DFT results

Calculations on CH3Cl [Cmc21] with r2SCAN+rVV10 yield a bulk modulus of 10 GPa.
Calculations on KPrP4O12 [P21] with r²SCAN yield a bulk modulus of 47 GPa.
Calculations on Ba2CaLaS4 [P2/m] with r2SCAN+rVV10 yield a bulk modulus of 60 GPa.
Calculations on tetragonal Ir5MnV4 [#123] with r²SCAN yield a bulk modulus of 265 GPa.
Calculations on trigonal Ca2Sr4Ba9 [#164] with r²SCAN yield a bulk modulus of 10 GPa.
With r²SCAN, we obtain for Sr2Pd2Si [Fdd2] a bulk modulus of 59 GPa.
With r2SCAN+rVV10, we obtain for triclinic ZnF6 [#2] a bulk modulus of 25 GPa.
Calculations on tetragonal Sn2PdRhSr [#129] with r²SCAN yield a bulk modulus of 89 GPa.
Calculations on triclinic C25H31O2Rh [#1] with r2SCAN+rVV10 yield a bulk modulus of 12 GPa.
With r²SCAN, we obtain for hexagonal Co4GdB [#191] a bulk modulus of 160 GPa.
Calculations on NaBa3Eu3Si6O20 [Ama2] with r²SCAN yield a bulk modulus of 91 GPa.
Calculations on monoclinic KF·4H2O [#14] with r2SCAN+rVV10 yield a bulk modulus of 23 GPa.